Computed values

Within r²SCAN, Si solute atom in the [001]-tilt Σ5 (310) symmetric grain boundary of bcc Ta (lowest-energy interstitial site, one solute atom per 1.04 nm²) (remark: this method missed its lab check) is found to have an energy change on moving the solute from a substitutional site in bulk Ta to the segregation site of -1.17 eV.